Computed values

amorphous SiO₂ with 4.1 OH/nm², reaction O-H* + Ru(tmm)(CO)3 → O-Ru(CO)3(tmm·H)* (Ru(tmm)(CO)3 = tricarbonyl(trimethylenemethane)ruthenium) at a full inhibitor layer of (3-aminopropyl)triethoxysilane (bound by APTES + H* → SiC7H18NO2* + C2H6O; 1.4 per nm²), less one molecule per cell,, lateral cell area 1.45 nm², under 10 Pa of gas
functional: transition-state theory on optB88-vdW//r2SCAN+rVV10
remark: not checked against measurements; from a constrained structure, not a true saddle; one patch of a glass that a learned potential made; the product can fall back, so it assumes a further step that takes 1 s; the slab has a lower form; with estimated vibrations
lg(r_net / s⁻¹) per site, competing pathways excluded, T = 150 °C: -6.1
lg(r_net / s⁻¹) per site, competing pathways excluded, T = 250 °C: -5.6
lg(r_net / s⁻¹) per site, competing pathways excluded, T = 350 °C: -6.7

hydroxylated monoclinic ZrO2(-111), with 4.5 bridging OH per nm², reaction O-H* + HfCl4 → O-HfCl3* + HCl at a full inhibitor layer of aniline (bound by aniline + OH* → C6H6N* + H2O; 2.3 per nm²), 1.33 nm² cell, gas at 10 Pa
functional: transition-state theory on r2SCAN+rVV10
remark: not checked against measurements; an unconfirmed saddle; the separated products may be too high; with estimated vibrations
lg(r_net / s⁻¹) per site, competing pathways excluded, T = 150 °C: 4.2
lg(r_net / s⁻¹) per site, competing pathways excluded, T = 250 °C: 4.1
lg(r_net / s⁻¹) per site, competing pathways excluded, T = 350 °C: 4.1

disordered RuO₂ layer on Ru(0001), with 3.8 OH per nm² (a model of ruthenium's native oxide), reaction O-[C4H12NSi]* + MoCl5 → O-MoCl4* + [C4H12NSi]Cl* at a full inhibitor layer of bis(dimethylamino)dimethylsilane (bound by SiMe2(NMe2)2 + H* → SiC4H12N* + C2H7N; 1.9 per nm²), less one molecule per cell,, lateral cell area 1.57 nm², under 10 Pa of gas
functional: transition-state theory on r2SCAN+rVV10
remark: not checked against measurements; a lower path may exist; from a constrained structure, not a true saddle; its electronic state is in doubt; one patch of a glass that a learned potential made; the final products' energy is unknown; with estimated vibrations
lg(r_net / s⁻¹) per site, competing pathways excluded, T = 250 °C: -40.4
lg(r_net / s⁻¹) per site, competing pathways excluded, T = 400 °C: -28.5
lg(r_net / s⁻¹) per site, competing pathways excluded, T = 550 °C: -20.9

β-Si3N4(0001) with 6.0 OH and 6.0 NH per nm², reaction O-H* + HfCp(NMe2)3 → O-Hf(C5H5)(NMe2)2* + HNMe2 (HfCp(NMe2)3 = (cyclopentadienyl)tris(dimethylamido)hafnium), 1.50 nm² cell, gas at 10 Pa
functional: transition-state theory on r2SCAN+rVV10
remark: this method missed its lab check on sticking probabilities; an upper limit; no saddle was found; the slab has a lower form
lg(r_net / s⁻¹) per site, competing pathways excluded, T = 150 °C: 4.1
lg(r_net / s⁻¹) per site, competing pathways excluded, T = 250 °C: 4.1
lg(r_net / s⁻¹) per site, competing pathways excluded, T = 350 °C: 4.0
lg(r_net / s⁻¹) per site, competing pathways excluded, T = 450 °C: 4.0